Calculated properties

* Mg2Ni2Zn (Immm): r²SCAN ΔHf -0.16 eV/atom